DFT results

isolated Ru adatom on two pseudomorphic Ir layers grown on Ru(0001) | DFT (PBEsol) (remark: not checked against measurements; functionals disagree on its spin; the added element's arrangement is assumed) | hopping diffusion barrier in the easiest direction: 0.430 eV